Within HISS + transition-state theory with a kT/h prefactor, defect-free O site near the all-amorphous interface of Al₂O₃ on InGaZn₄O₇ (5.1 Å into the amorphous Al2O3 from interface 2, total charge +1, reaction: O-H → H on another O, sought towards the channel's middle) (remark: one path at one site in one model; not checked against measurements) is found to have a common logarithm of the forward rate coefficient in s⁻¹, with zero-point correction, at 125 °C of -7.1 and a common logarithm of the forward rate coefficient in s⁻¹, with zero-point correction, at 400 °C of 1.3.
Within PBE0-D3(BJ)//ωB97X-D3(BJ), the gas-phase ion-pair formation e⁻ + SiCpCl3 → SiCl3⁻ + Cp⁺ + e⁻ (remark: not checked against measurements) is found to have a 0 K thermochemical threshold energy of 8.51 eV.
Within HSE06, an O atom (bonded to 4 Al at 1.81 to 2.11 Å; 3.9 Å into the amorphous Al2O3 from the interface) in a stack of amorphous HfO2 on amorphous Al2O3 (remark: one small model of the interface) is found to have an oxygen partial atomic charge (IAO scheme, ground state) of -0.86 e.
the reaction Ta(N(CH3)2)(NH)* → Ta(N(CH3)2)N* + H* on N-terminated ε-TaN(10-11) was studied in harmonic transition-state theory on rev-vdW-DF2 (remark: this method missed its lab check on barriers), where its log10(kf/s⁻¹) at 200 °C equals 7.7, its log10(kf/s⁻¹) at 300 °C equals 8.8, its log10(kf/s⁻¹) at 400 °C equals 9.6 and its lg(k_rev/s⁻¹) at 300 °C, site-normalised, unit coverages equals 0.5.
The reaction Si-CH3 + HF → Si-F + CH4 of one molecule with one Si-CH3 bond in porous carbon-doped oxide (SiCOH) with a methyl-to-silicon ratio of 2:3 (Si₂₇C₁₈O₄₅H₅₄ supercell) (at one 1.84 Å bond picked as typical, with the attacked Si bonded to 3 O and 1 C, and the leaving C to 3 H and 1 Si at angles of 111°, 111° and 111° to the bond) was studied in r2SCAN on r2SCAN+rVV10 geometries (remark: barely checked against measurements; the glass is a bond-switching model; probably about 0.2 eV too low, to judge by coupled cluster on molecules), where its barrier height ΔE‡ relative to the infinitely separated molecule and glass equals 1.51 eV and its energy barrier relative to the most stable pre-reaction complex at the bond equals 1.71 eV.
Within PBEsol ΔSCF on r2SCAN+rVV10 geometries, a surface O atom (bonded to H and Ga, and to Hf of the adsorbate; 0.9 Å below the adsorbate-free surface's top heavy atom) beside intact adsorbed Hf(NMe2)4 on amorphous InGaZnO₄ surface at a coverage of 6.9 OH per nm² (coverage 0.86 per nm²) (remark: its lab check passed, but had no case like this; one small patch, and a learned potential made the glass; the surface is metastable, as it has a lower form) is found to have an O 1s core ionization energy (relative to the vacuum level of the surface with no adsorbate, calibrated using one experimental peak) of 536.24 eV and an O 1s relative binding energy (substrate line set to zero) of 1.59 eV.
Within HSE06-D3(BJ)//r2SCAN+rVV10, the reaction B2H6(g) → BH3* + BH3(g) (dissociative adsorption) at the two atoms of one dimer (bare Si and bare Si) on H-terminated Si(001)-(2×1) apart from the reaction site, with one subsurface Ga atom directly below the reaction site (2.36 nm² cell) (remark: not checked against measurements) is found to have a pre-reaction adsorption energy, negative when bound of -0.36 eV, an E_rxn (separated products vs. separated reactants) of 1.30 eV and a reaction energy at the most stable site found, from separated reactants to separated products of 0.48 eV.
Within r2SCAN+rVV10 on rev-vdW-DF2 geometries, an ordered monolayer of the carboxylic acid C12H24O3 (R-COOH → RCOO* + ½ H2, R = 11-hydroxyundecyl) on clean Mo(110) (4.77 molecules per nm², 1 per cell) (remark: not checked against measurements; a carboxylate has bent over, and binds through its carbon too) is found to have a ΔE_rxn per molecule (vs uncoated surface + gas, negative if favourable) of -3.33 eV.
A Ga atom (bonded to 4 O at 1.78 to 1.89 Å) in amorphous Ga-Zn-O with Ga:Zn = 1:1 (defect-free, quenched sample 1) was studied in r2SCAN with semicore states (remark: such values missed their lab check; a learned potential made the glass), where its quadrupole interaction constant C_Q of the ⁷¹Ga nucleus equals -22.3 MHz.
Within rev-vdW-DF2, Ta(CH₃C(CH₂)CH₃)I4(ads) on Al₃Ta(110) (Al termination) is found to have a largest C-C bond length inside the adsorbate of 1.56 angstrom and a longest Ta-I bond length in the adsorbate of 3.23 angstrom.
wurtzite-type Ga₀.₇₅Sc₀.₂₅N with lutetium substituted on 8.33% of the cation sites (stress-free, one quasi-random Ga32Sc12Lu4N48 cell) was studied in r2SCAN+rVV10, where its mean Born effective charge of Ga, ⊥ c equals 2.71 e, its mean Z*zz of Ga (z ∥ c) equals 2.80 e, its mean Born effective charge of Lu, ⊥ c equals 2.84 e, its mean Z*zz of Lu (z ∥ c) equals 3.20 e, its mean Born effective charge of Sc, ⊥ c equals 3.04 e and its mean Z*zz of Sc (z ∥ c) equals 3.34 e.
Within HISS, Os on Si's site in β-Si3N4 [P63/m] (net spin 0 μB at charge -2 and 1 μB at charge -3) (remark: one charge is never the lowest (negative U); the spin is unsure) is found to have a ΔQ in the one-dimensional configuration coordinate diagram (-2/-3) of 2.61 amu^½ Å and a maximum atomic displacement between charge states -2 and -3 of 0.36 angstrom.